DFT results

## MeSO3H adsorbed on bare W(110), intact molecule, surface coverage 0.88 nm^-2
r2SCAN+rVV10 results
remark: at best metastable, as a reacted form is lower in r2SCAN+rVV10
shortest O-W bond length between adsorbate and surface: 2.15 Å
largest change in O-H bond length on adsorption: 0.066 Å
largest change in S-O bond length on adsorption: -0.057 Å